DFT results

1. vacuum-separated Hf0.5Zr0.5O2 (001) slab containing 4 cation planes and constructed from the antipolar orthorhombic structure (space group Pbca), indexed on a 10.0 × 5.2 × 5.1 Å cell, Hf and Zr in alternate planes, bare: r2SCAN+rVV10 (remark: this method missed its lab check) bulk-referenced out-of-plane strain between cation planes 1 and 2 (labeled from the surface, two-face average) -2.0 %, bulk-referenced out-of-plane strain between cation planes 2 and 3 (labeled from the surface, two-face average) 0.3 %
2. a free-standing (010) film of 6 cation layers cut from polar orthorhombic (Pca21) ZrO2, polar axis c, with 1 H2O taken up on each face per 27 Å² cell: r2SCAN+rVV10 (remark: not checked against measurements) bulk-referenced out-of-plane strain between cation planes 1 and 2 (labeled from the surface, two-face average) -1.7 %, bulk-referenced out-of-plane strain between cation planes 2 and 3 (labeled from the surface, two-face average) 0.2 %, bulk-referenced out-of-plane strain between cation planes 3 and 4 (labeled from the surface, two-face average) -0.7 %
3. isolated slab with 6 metal-atom layers built from bulk ferroelectric Pca21 HfO2 in the (010) orientation, polar axis c, with 3 H2O taken up on each face per 26 Å² cell: r2SCAN+rVV10 (remark: not checked against measurements; some molecules are loosely bound and turn easily; sensitive to the arrangement of H) percent change in the distance between cation planes 1 and 2 with respect to the bulk (counting from the side with the higher vacuum level) -1.6 %, percent change in the distance between cation planes 2 and 3 with respect to the bulk (counting from the side with the higher vacuum level) 0.0 %, percent change in the distance between cation planes 3 and 4 with respect to the bulk (counting from the side with the higher vacuum level) -0.3 %, percent change in the distance between cation planes 4 and 5 with respect to the bulk (counting from the side with the higher vacuum level) 0.0 %, percent change in the distance between cation planes 5 and 6 with respect to the bulk (counting from the side with the higher vacuum level) -1.6 %
4. free-standing Al2O3(100) (θ parent phase, C2/m, thickness of 6 cation layers), indexed on a 11.8 × 2.9 × 5.6 Å cell, at -2% biaxial strain, bare: r2SCAN+rVV10 (remark: this method missed its lab check) bulk-referenced out-of-plane strain between cation planes 1 and 2 (labeled from the surface, two-face average) -0.2 %, bulk-referenced out-of-plane strain between cation planes 2 and 3 (labeled from the surface, two-face average) -0.5 %, bulk-referenced out-of-plane strain between cation planes 3 and 4 (labeled from the surface, two-face average) 0.0 %